TASK predicts that V_O + S near the interface of a-HfO$_{2}$ on a-In$_{2}$O$_{3}$ (2.0 angstroms inside the HfO$_{2}$ (amorphous) from interface 1) (remark: one site in one model; includes a wider rearrangement of the stack; the same calculation in HSE06 missed its lab check) has a (+4/+2) charge transition level above the a-In$_{2}$O$_{3}$ VBM of 1.09 eV and a (+2/0) charge transition level above the a-In$_{2}$O$_{3}$ VBM of 1.98 eV.